{"compound": "near-interface H interstitial at SiO₂ on GaN(11̄00)", "system": "1.3 Å into the GaN from interface 2, bonded to 1 N at charge +1, bonded to 3 Ga at charge -1", "method": "HSE06", "remark": "one site in one model; a metastable level; the H stays a proton, with its electrons on the stack's own atoms; its depth differs with its charge; this method missed its lab check", "(0/-1) charge transition level above the VBM of GaN [eV]": 2.94, "depth of the (0/-1) level below the GaN conduction band minimum [eV]": 0.27, "0/-1 CTL referenced to the VBM of amorphous SiO₂ [eV]": 4.21, "(0/-1) charge transition level below the CBM of amorphous SiO₂ [eV]": 3.26}
{"compound": "near-interface O interstitial at Al₂O₃ on GaN(0001)", "system": "3.8 Å into the amorphous Al2O3 from interface 1, the Ga face, (0001), of GaN against Al2O3, bonded to 2 Al + 1 Ga at charge 0, bonded to 2 Al + 1 Ga at charge -2", "method": "r²SCAN", "remark": "one site in one model; a metastable level in HSE06; includes a wider rearrangement of the stack; the defect moves or rebonds away from this site; the same calculation in HSE06 missed its lab check", "(-1/-2) charge transition level above the VBM of GaN [eV]": 0.16}
{"compound": "near-interface H interstitial at HfO₂ on GaN(0001)", "system": "4.6 Å into the amorphous HfO2 from interface 2, the N face, (000-1), of GaN against HfO2, bonded to 1 O at charge +1, bonded to 3 Hf at charge -1", "method": "HSE06", "remark": "one site in one model; one charge is only metastable; the H stays a proton, with its electrons on the stack's own atoms; this method missed its lab check", "(+1/0) charge transition level above the VBM of GaN [eV]": 3.99, "depth of the (+1/0) level below the GaN conduction band minimum [eV]": -0.78, "+1/0 CTL referenced to the VBM of amorphous HfO₂ [eV]": 4.90, "(+1/0) charge transition level below the CBM of amorphous HfO₂ [eV]": 0.65}
{"compound": "N vacancy plus H close to the interface between Si₃N₄ and a polar face of GaN", "system": "1.4 Å into the amorphous Si3N4 from interface 2, the N face, (000-1), of GaN against Si3N4", "method": "HISS", "remark": "one site in one model; a metastable level in HSE06; the passivant doesn't stay bonded at the defect; the same calculation in HSE06 missed its lab check", "(+1/0) charge transition level above the VBM of GaN [eV]": 1.26}